With DD-RSH-CAM, we obtain for silicon-site gallium in Si2CN4 [Aea2] (remark: this charge state isn't settled) a minimum Ga–N interatomic distance in charge state +1 of 1.83 angstrom and a Ga displacement from the ideal lattice site, charge state +1 of 0.07 angstrom.